DFT results

Cesium substituting for rubidium (Cs$_{Rb}$) (4-fold site) in Rb$_{2}$PdO$_{2}$ in Cmc2$_{1}$ (1 in 12) was studied in HSE06, where its substitution energy equals 0.3 eV.
Within WC, molybdenum substituting for niobium (Mo$_{Nb}$) in Ba$_{2}$LaNbO$_{6}$ in R-3 (1 in 4) (remark: doubtful: it includes the strain energy of another functional's geometry) is found to have a substitution energy of 3.0 eV.
Tin substituting for indium (Sn$_{In}$) (site 1 of 3) in PdIn$_{6}$ in P4/mmm (1 in 24) was studied in HSE06, where its substitution energy equals 0.3 eV.
Lead substituting for titanium (Pb$_{Ti}$) (14-fold site) in Ti$_{2}$Ni in Fd-3m (1 in 16) was studied in HSE06, where its substitution energy equals 0.2 eV.